Calculated properties

KYIn2Br6 (R3, no. 146) by HISS+SOC -> volume per atom 38.8 Å3/atom
tetragonal IrV, +5.4% shear strain between [110] and [001] by HSE (remark: without LO-TO splitting) -> highest-frequency Γ mode without LO–TO splitting 268 cm-1